compound; space group; system; method; remark; result
β-Ga2O3; -; O-site vacancy, on the O site with 3 Ga neighbours at a mean 1.91 Å, net spin 0 μB at charge +2 and 1 μB at charge +1, in a metastable form at charge +2; r2SCAN meta-GGA; "one charge is never the lowest (negative U); one vibration describes it poorly; such values missed their lab check"; "HR factor, q = +2, starting at the q = +1 geometry 87; effective phonon frequency ħΩ for charge state +2 in the +2/+1 configuration coordinate diagram 17 meV; effective phonon frequency ħΩ for charge state +1 in the +2/+1 configuration coordinate diagram 22 meV"
bare (100) face of TiN; -; "reaction MoO2Cl2 → MoO2Cl* + Cl* at a full inhibitor layer of 3-hexyne (bound by hexyne → C6H9* + ½ H2; 2.8 per nm²), less one molecule per cell,, 1.78 nm² cell"; r2SCAN+rVV10; -; "Bader charge on the reacting Ti atom in the transition state 1.89 e; Bader charge on the reacting Mo atom in the transition state 1.59 e; Bader charge on the reacting Cl atom in the transition state -0.70 e"
one substitutional oxygen atom on the molybdenum sublattice 2.4 Å below the hexagonal MoSi2(10-11) surface terminated by silicon; -; O relaxes off the site; r2SCAN+rVV10 on rescaled rev-vdW-DF2 geometries; "the same calculation in rev-vdW-DF2 missed its lab check on pure metals; metastable, as the impurity lies over 1 eV lower away from the site"; "incorporation energy of O in place of Mo (vs. gaseous H2O less H2 for O, crystalline Mo for the removed atom) 2.68 eV; E_seg (vs. equivalent site 4.6 Å deep, negative when this site is preferred) -0.67 eV"
an adlayer of SiF on Ru/Si-terminated CsCl-type RuSi(110); -; 0.97 nm² cell; rev-vdW-DF2; "not checked against measurements; the surface itself rearranges; at best metastable in rev-vdW-DF2"; mean formation energy per adsorbate at 14.4 per nm², referenced to HF(g), SiH4(g) and H2(g) -1.15 eV
H-covered 4H-SiC(0001) with bilayer steps; -; "reaction NH3(g) + H* → NH2* + H2(g) (exchange with a surface group; the two bonds swap partners) at a surface C atom at a step's edge, 2.62 nm² cell"; ωB97M-V//r2SCAN+rVV10; not checked against measurements; energy of reaction between isolated reactants and isolated products 1.50 eV
amorphous SiCN:H dielectric whose H atomic fraction is 39% (represented by Si36N22C28H54); -; reaction Si-N + HBr → Si-Br + H-N of one molecule with one Si-N bond, at one 1.76 Å bond picked for a low transition state, with the attacked Si bonded to 1 H, 1 N and 2 C, and the leaving N to 3 Si at angles of 112° and 128° to the bond; transition-state theory on r2SCAN+rVV10; "not checked against measurements; the glass is a bond-switching model; the molecule is no longer intact at the start; rough, as the saddle's unstable mode wasn't resolved; a higher saddle may lie on the way; no tunnelling or back reaction"; "decadic logarithm of the kinetic prefactor in s⁻¹ with the zero-point vibrational term at 25 °C 12.3; log10 of the rate constant in s⁻¹ from the pre-reaction complex at 400 °C 6.7; decadic logarithm of the kinetic prefactor in s⁻¹ with the zero-point vibrational term at 400 °C 12.5; log10 of the rate constant in s⁻¹ from the pre-reaction complex at 900 °C 9.2; decadic logarithm of the kinetic prefactor in s⁻¹ with the zero-point vibrational term at 900 °C 12.5"
Al2Pt; Fm-3m; fluorite-type structure, in tension along [100], other stresses relaxed; DFT (PBEsol); "the same calculation in r2SCAN missed its lab check; in r2SCAN an instability sets in before the peak"; theoretical tensile strength, taken at the first true-stress peak 38.2 GPa
AlNi; Pm-3m; B atom occupying a Ni lattice site; r2SCAN meta-GGA; -; "Ω_rel (supercell size: 216 sites) -2.7 Å3; separation between the defect atom and its nearest Al neighbour 2.44 Å; Bader charge of the B defect atom -1.97 e"
the reaction IrCp(CO)2* → Ir(cyclo[CCHCHCHCH])(CO)2* + H* on Al/Ir-terminated IrAl(110); -; -; optB88-vdW//rev-vdW-DF2; the same calculation in rev-vdW-DF2 missed its lab check; "E_a from the adsorbed reactant 0.80 eV; transition-state energy referenced to the vapour-phase reactant -1.96 eV"
clean (-111)-oriented monoclinic HfO2 surface; -; C atom (bonded to O and Mo, and to O of the surface) of intact adsorbed Mo(CO)6, coverage 0.76 per nm²; HSE06 ΔSCF on r2SCAN+rVV10 geometries; "its lab check passed, but had no case like this; less sure, as electrons probably drifted into a level that the hole pulls down"; E_B(C 1s) (adsorbate-free surface E_vac = 0, calibrated to one experimental line) 292.38 eV
substitutional F on the O site in amorphous Ga-Zn-O (Ga:Zn = 2:1); -; charge -1, as a fluoride ion, with two electrons trapped near it, with F bonded to Ga at 1.95 Å, Ga at 2.03 Å; r2SCAN meta-GGA; a learned potential made the glass; "harmonic wavenumber of the highest localised defect vibration (host immobilised) 358 cm⁻¹; atoms-in-molecules (AIM) charge on that fluorine atom -0.80 e"
gaseous WO2F2⁺; -; doublet, cation of: difluorodioxotungsten; ωB97X-D3(BJ); -; "distance from the W centre to the nearest ligand O atom 1.672 Å; longest center-to-ligand W–O distance 1.799 Å; distance from central W to ligand F 1.802 Å; F–W–F angle 116 deg; narrowest F–W–O angle 109 deg; ∠(F–W–O)_max 111 deg"